* Pt₅Cu₇ [No. 8], +3% biaxial strain in the (001) plane, other dimensions held: r2SCAN DOS within ~0.4 eV of E_F 0.634 states/eV per atom, mean in-plane stress σ_∥ (positive = tensile) 10.67 GPa
* Pb₃STeSe [No. 12], +1.2% biaxial strain in the (100) plane: r2SCAN cell volume per atom 31 Å³ per atom
* Fe₄SnC₂Se [No. 187], on the lattice of V4SnC2Se: rMS-RPBEl DOS within ~0.2 eV of E_F 0.721 states/eV per atom, spin polarization around the Fermi energy -36.97 %, max. atomic spin moment m_s 2.484 μB
* Ge₂Bi₂Se₅, 2D sheet, +1% biaxial strain in its plane: HSE06 (remark: doubtful: the cell may not be fully relaxed) calculated smallest valence-to-conduction band gap at the same k-point 1.165 eV, mean in-plane stress (σ_xx + σ_yy)/2 (negative in compression) 1.728 N/m